First-principles data

amorphous 2:3:1 indium-gallium-zinc oxide, O atom (bonded to 2 In, 1 Ga and 1 Zn; 2.83 Å from the defect) at interstitial H (charge -1; as H on metal; nearest metals Ga at 1.5 Å, Ga at 2.5 Å, Ga at 2.7 Å, In at 2.9 Å and In at 3.2 Å) by r2SCAN meta-GGA (remark: not checked against measurements; a learned potential made the glass; usually not the lowest form at this charge; without the cell's charged background, about 0.2 eV higher per unit of positive charge; with the core hole its sign may differ) → initial-state O 1s binding energy relative to the average for oxygen in the defect-free film -0.65 eV, initial-state O 1s core-level shift (CLS) from the same atom's binding energy in the pristine structure -0.09 eV
amorphous oxide of In and Zn in the atomic ratio 2:1, 10 non-hydroxyl O atoms (those within 4 Å of the defect) at interstitial H (charge -1; as a hydroxyl; nearest metals Zn at 2.4 Å, In at 2.5 Å, Zn at 2.8 Å, Zn at 2.8 Å and Zn at 2.9 Å) by r2SCAN meta-GGA (remark: not checked against measurements; a learned potential made the glass; it may ionize in a larger cell; metals trap two of the electrons, and in HSE06 such forms are almost never as stable as charge +1; includes a lasting rearrangement of the glass; without the cell's charged background, about 0.2 eV higher per unit of positive charge) → mean initial-state chemical shift in O 1s binding energy with respect to the same sites in the defect-free host -0.08 eV
heterobilayer of WS₂ stacked on polar α-In₂Se₃, √7×√7 on 2×2 cells, rotated by 19°, the polar layer strained to fit, the polar layer's dipole towards WS2, which lies on its fourfold side by HSE06 on r2SCAN+rVV10 geometries (remark: not checked against measurements) → valence band offset (WS₂ VBM minus polar-layer VBM) -0.226 eV, valence-band maximum (VBM) energy of WS₂ aligned to the vacuum beneath the polar layer -7.364 eV, E_CBM(WS₂) − E_CBM(polar layer) 0.573 eV, conduction band minimum of WS₂ relative to the vacuum level below the polar layer -5.136 eV
the reaction C2H5* → CH3* + CH2* on Ir(100) by RPBE//rev-vdW-DF2 (remark: not checked against measurements) → ΔrE for separately adsorbed species -0.01 eV
c-In₂O₃, Ru_In center, charge +1, spin 1, on the In site with 6 O at a mean 2.18 Å, about Ci symmetry, nucleus: In with 6 O at 2.11 to 2.22 Å, 3.83 Å from the atom with the most spin, mean of 2 alike by HSE06 hybrid DFT (remark: the isotropic part lacks core polarization) → smallest-magnitude principal component of the indium-115 hyperfine interaction 13.0 MHz, principal ¹¹⁵In hyperfine coupling constant of intermediate magnitude 13.2 MHz, ¹¹⁵In hyperfine A-tensor eigenvalue with the largest absolute value 16.8 MHz
InGaZnO4 (P2/m), Tc on Ga's site, Ga and Zn ordered in rows, charge +1, spin 3/2, about Cs symmetry, nucleus: Ga with 4 O at 1.88 to 1.91 Å, 3.2 Å from the atom with the most spin by r2SCAN on HSE06 geometries → nuclear quadrupole coupling constant (NQCC) of gallium-69 -9.85 MHz, Voronoi spin population of the atom 0.011 electrons
Ga₂O₃ with an amorphous structure, O atom (bonded to 3 Ga; to 2 Ga without the defect; 3.02 Å from the defect) at interstitial H (charge +1; as a hydroxyl; nearest metals Ga at 2.4 Å, Ga at 2.5 Å, Ga at 2.8 Å, Ga at 3.0 Å and Ga at 3.1 Å) by r2SCAN meta-GGA (remark: such values missed their lab check; a learned potential made the glass; includes a lasting rearrangement of the glass) → ¹⁷O QCC (C_Q) 5.77 MHz, electric field gradient asymmetry parameter 0.49
AlNi (Pm-3m), off-center C_Ni paired with off-center O_Ni, CsCl prototype, 108 atoms in the defect-free supercell by RPBE on rescaled r2SCAN geometries (remark: not checked against measurements; the lone C has another site of nearly the same energy; may include binding to the vacancies beside the guests; the two sharing one site, which wasn't tried, may be lower) → binding energy of the lowest-energy configuration found (positive = attractive) 1.219 eV
dissociation of adsorbed SiH₂Cl₂ into adsorbed SiH₂Cl and adsorbed Cl on the Si-terminated (111) surface of NiSi₂ precovered with 8.7 Cl per nm², slab cell with a surface area of 1.15 nm² by RPBE//rev-vdW-DF2 (remark: the surface itself rearranges; the barrier may be too high, as the path starts above the reactants' lowest state; the layer rearranges into a higher form than its reference, and a lower one may exist; the reactant is unbound in this method, so this means little) → reaction barrier measured from the adsorbed reactant 4.53 eV
amorphous In-Ga-Zn oxide (In:Ga:Zn = 1:3:6), O atom (bonded to 2 In and 2 Zn at 1.90 to 2.33 Å), defect-free, quenched sample 8 by r2SCAN meta-GGA (remark: such values missed their lab check; a learned potential made the glass) → ¹⁷O QCC (C_Q) -2.89 MHz, electric field gradient asymmetry parameter 0.62
4H-SiC (P63mc), Sc on Si's site next to vanadium (V, which isn't a vacancy) on Si's site, 4H polytype, charge -1, spin 1/2, on the quasi-cubic site of Si and the quasi-cubic site of Si, about C1 symmetry, nucleus: Sc with 4 C at 2.10 to 2.14 Å, part of the defect, 3.09 Å from the atom with the most spin by r2SCAN on HSE06 geometries → Voronoi spin population of the atom -0.007 electrons
SrNbO₃/t-KNbO₃ (P4mm)/SrNbO₃ (001) junction with NbO₂-terminated electrodes at zero bias (short circuit), 17 cation planes thick, ending in KO, cubic perovskite SrNbO3 strained to fit the film, started as one domain, polarity named as it started by HSE06 band edges on the r2SCAN+rVV10 line-up (remark: this method missed its lab check; the film split into two opposed domains, so its polarization and field are only means; sensitive to the k-mesh; carriers spilled into the film in r2SCAN+rVV10, so barriers and fields reflect a pinned band edge, not the interface; rough, as the potential in the film isn't linear) → electron barrier height for polarization directed away from the interface -0.23 eV, n-type Schottky barrier with polarisation pointing towards the interface -0.22 eV, p-type SBH (polarization away from the interface) 3.11 eV, hole barrier height for polarization directed toward the interface 3.10 eV
reaction Rh(C2H4)2(acac)* → Rh(C2H4)(acac)* + C2H4* on Rh(111) precovered with 10.2 O per nm², 1.57 nm² cell, acac: acetylacetonate by harmonic transition-state theory on RPBE//rev-vdW-DF2 (remark: includes a transfer of charge that depends on the cell, and is probably overstated; may be too fast, as any rise to the separated fragments isn't counted; the reactant is unbound in this method, so this means little) → base-10 logarithm of the forward reaction rate constant in s⁻¹ at 200 °C 9.1, base-10 logarithm of the forward reaction rate constant in s⁻¹ at 300 °C 10.4, base-10 logarithm of the forward reaction rate constant in s⁻¹ at 400 °C 11.3
low quartz (O₂Si), nearest-neighbor Al_Si–As_Si pair, spin-polarized, total moment 1 μB at charge state +1 and 0 μB at charge state 0 by HISS (remark: such values missed their lab check) → emission FWHM at 0 K for electron capture in charge state +1 0.79 eV
wurtzite AlN, Ag_Al center, spin-polarized, total moment 3 μB at charge state +1 and 2 μB at charge state 0 by HISS (remark: such values missed their lab check) → photon energy of vertical emission on electron capture at charge +1, if radiative 4.65 eV, vertical photoionisation energy for electron release from charge state 0 5.73 eV, vertical emission energy for radiative hole capture at charge state 0 0.89 eV, vertical photoionization energy for hole emission from charge state +1 1.97 eV
InAlP₂:Cd (P-4m2, [Cd] = 6.8×10²⁰ cm⁻³, 6.25% of Al sites), long-range-ordered alloy, regularly spaced neutral dopants, constrained to the pristine r2SCAN cell, no SO coupling by r2SCAN meta-GGA (remark: not checked against measurements) → distance of EF below the VB edge (undoped host, equal number of holes, jellium countercharge) 0.211 eV